Computed values

* GeO2 (amorphous), reaction Ge-O + H2 → Ge-H + H-O of one molecule with one Ge-O bond, site selected as typical, Ge–O distance 1.76 Å, first shell of 4 O for the attacked Ge and 2 Ge for the leaving O, Ge–O–Ge = 126°: transition-state theory on r2SCAN+rVV10 (remark: not checked against measurements; a learned potential made the glass; reducing the cations instead may be far more favourable; no tunnelling or back reaction) log10 of the pre-exponential factor in s⁻¹ at 25 °C, including the zero-point contribution 10.7, intrinsic rate constant at 400 °C with the molecule in place at the bond (log10 of the value in s⁻¹) -5.1, log10(r/s⁻¹) for the per-bond rate r at 400 °C and an equilibrium gas pressure of 1 bar -8.9, log10 of the pre-exponential factor in s⁻¹ at 400 °C, including the zero-point contribution 10.5, intrinsic rate constant at 900 °C with the molecule in place at the bond (log10 of the value in s⁻¹) 1.3, log10(r/s⁻¹) for the per-bond rate r at 900 °C and an equilibrium gas pressure of 1 bar -2.3
* the reaction RuO3* → RuO2* + O* on Ru(10-11): rev-vdW-DF2 (remark: this method missed its lab check) forward activation barrier from the adsorbed reactant 0.12 eV, ETS relative to the gas-phase reactant -5.56 eV
* a shorted capacitor of tetragonal (P4mm) PbZr0.5Ti0.5O3 (001) between MoO2-ended SrMoO3(001) electrodes, 17 cation planes thick, ending in PbO, ordered alloy, cubic perovskite SrMoO3 strained to fit the film, abrupt single-domain model, at the interface that the polarization points toward: r2SCAN+rVV10 (remark: not checked against measurements) O(film)–Mo(electrode) contacts per unit interface area 6.3 per nm², closest O(film)···Mo(electrode) contact 2.09 Å, mean contact distance d(O_film–Mo_electrode) 2.12 Å, Pb(film)–Mo(electrode) contacts per unit interface area 25.2 per nm², closest Pb(film)···Mo(electrode) contact 3.32 Å, mean contact distance d(Pb_film–Mo_electrode) 3.33 Å
* SiO2 (amorphous), reaction Si-O + HCl → Si-Cl + H-O of one molecule with one Si-O bond, pre-reaction complex at a representative 1.62 Å Si–O bond, attacked Si coordinated by 4 O, leaving O by 2 Si at 142° to that bond: r2SCAN+rVV10 (remark: a learned potential made the glass) distance between the attacked Si and the leaving O 1.61 Å, distance between the attacked Si and the Cl of the molecule 3.85 Å, Cl–H distance (Cl from the molecule, H the transferred atom) 1.29 Å, distance d(O–H) between the leaving and transferred atoms 2.82 Å
* wurtzite ZnO [P63mc], K migration by the interstitial mechanism, path: the lowest for long-range travel within one plane, charge +1: DFT-PBEsol (remark: a rival form or path lies close; not checked against measurements) lowest eigenvalue of the saddle-point elastic dipole tensor relative to the orientation-averaged ground state (positive for lattice expansion) 1.7 eV, second-largest eigenvalue of the migration dipole tensor P_sad − ⟨Pgs⟩, ground state averaged over its orientations, positive sign for dilation 6.1 eV, max. principal value of the migration dipole tensor, transition state minus orientational average of the ground state (> 0 for expansion) 6.6 eV
* interstitial Cl in a stack of orthorhombic Hf0.5Zr0.5O2 between TiN(111) electrodes with 5.6 more O per nm², 1.5 angstrom from the electrode's outer atomic plane at interface no. 1, 6.3×10¹³ per square centimetre: LAK (remark: one site in one model; the defect moves or rebonds away from this site; the oxide holds a little charge at the Fermi level; only its sign was checked against measurements) shift of the metal/oxide barrier for electrons (positive toward higher effective work function) -0.06 eV
* As + Nb system (two neutral atoms in free space), energy: CM frame, scattering: classical, potential: repulsive part, state: lowest found: scalar-relativistic Hartree-Fock (remark: not checked against measurements) cross section for momentum transfer at an energy of 100 eV 4.60 Å², cross section for momentum transfer at an energy of 300 eV 2.82 Å², cross section for momentum transfer at an energy of 1000 eV 1.49 Å², cross section for momentum transfer at an energy of 3000 eV 0.798 Å²
* gas-phase dissociative electron attachment e⁻ + MoOCl(OMe) → MoOCl⁻ + OCH3: B2GP-PLYP-D3(BJ)//ωB97X-D3(BJ) (remark: not checked against measurements; a ground state's spin is unsure) thermochemical reaction threshold ΔE(0 K) 2.76 eV